Calculated properties

Task: estimate the r2SCAN + harmonic transition-state theory result for V_O near the a-HfO2/a-InGaZnO4 interface (2.0 Å into the amorphous InGaZnO4 from interface 2, total charge +2, reaction: H in the O vacancy + H on a nearby anion → the vacancy + H2) (remark: one path at one site in one model; an end point may not be fully relaxed; a higher saddle may be missing; the path dips below its start; only H's modes are counted; no tunnelling; not checked against measurements).
Answer: ratio of forward rate constants for H and D, k_f(H)/k_f(D), at 125 °C 1.7 and ratio of forward rate constants for H and D, k_f(H)/k_f(D), at 400 °C 1.4

Task: estimate the r2SCAN + harmonic transition-state theory result for a normal Si-Si linkage near the interface of Si-lattice-matched strained Si0.75Ge0.25(001) with SiO2 (1.6 Å into the Si0.75Ge0.25 from interface 1, total charge +1, reaction: Si-H-Si → Si-Si + H on a nearby anion) (remark: one path at one site in one model; only H's modes are counted; no tunnelling; not checked against measurements).
Answer: ratio of forward rate constants for H and D, k_f(H)/k_f(D), at 125 °C 2.2 and ratio of forward rate constants for H and D, k_f(H)/k_f(D), at 400 °C 1.7

Q: What does r2SCAN + harmonic transition-state theory give for V_O near the a-Al2O3/a-InGaZn4O7 interface (5.1 Å into the amorphous Al2O3 from interface 2, total charge +1, reaction: H in the O vacancy → the vacancy + H on a nearby anion) (remark: one path at one site in one model; may include a change elsewhere in the stack; only H's modes are counted; no tunnelling; not checked against measurements)?
A: The ratio of forward rate constants for H and D, k_f(H)/k_f(D), at 125 °C is 2.2, the ratio of forward rate constants for H and D, k_f(H)/k_f(D), at 400 °C is 1.7, the reverse-rate isotope ratio, H over D, at T = 125 °C is 4.3 and the reverse-rate isotope ratio, H over D, at T = 400 °C is 2.5.

Q: What does r2SCAN + harmonic transition-state theory give for a Ge dangling bond (backed by two Ge and one O) near the interface of GeO2 on Ge(001) (0.9 Å into the Ge from interface 1, total charge +1, reaction: Ge-H + H in a bond of the channel → bare Ge + H2) (remark: one path at one site in one model; more than one step, with one saddle converged; only H's modes are counted; no tunnelling; not checked against measurements)?
A: The ratio of forward rate constants for H and D, k_f(H)/k_f(D), at 125 °C is 2.1, the ratio of forward rate constants for H and D, k_f(H)/k_f(D), at 400 °C is 1.7, the reverse-rate isotope ratio, H over D, at T = 125 °C is 2.8 and the reverse-rate isotope ratio, H over D, at T = 400 °C is 2.2.